We ran DFT-r2SCAN on the (11-20) surface of Co2AgCu [R-3m] (3.9 Å film) and found that its WF is 4.30 eV. When the (100) intermetallic SrRhGa surface [#129] (8.7 Å film) is calculated with optB88-vdW, the WF is 2.65 eV. We ran MGGAC on a (010)-oriented film of Hf3Pd2NiGaAl2 (about 12 Å thick ({10-10} on the underlying hexagonal axes), with Pt for the outermost Pd) and found that its WF is 4.32 eV. We ran DFT-PBEsol on the (101) surface of FeRh3Al2 [P4/mmm] (8.4 Å film) and found that its WF is 4.22 eV. When the (100) face of calcium zinc silicide (CaZn2Si2) [#139] (8.3 Å film) is calculated with r2SCAN+D3(BJ)-ATM, the WF is 3.70 eV. We ran DFT-HSE06 on the (001) surface of Ir2O2F3 [C2/c] (10.8 Å film) and found that its WF is 6.16 eV. We ran DFT-HSE06 on the (010) intermetallic ScZr4In surface [#65] (7.1 Å film) and found that its WF is 3.77 eV. When the (100) surface of BaPt4Si4 [I4/m] (8.4 Å film) is calculated with DFT-r2SCAN, the WF is 4.18 eV. We ran DFT-r2SCAN on the (001) face of lanthanum iridium germanide (LaIr4Ge6) [#121] (4.5 Å film) and found that its WF is 4.89 eV. When the (11-20) intermetallic PtPdNi2 surface [#166] (6.7 Å film) is calculated with DFT-PBEsol, the WF is 4.79 eV. When the (110) intermetallic La2NiSn4 surface [#38] (4.8 Å film) is calculated with HSE12s, the WF is 3.49 eV. We ran r2SCAN+rVV10 on the (100) face of indium gold antimonide (InAu2Sb) [#59] (6.6 Å film) and found that its WF is 4.67 eV.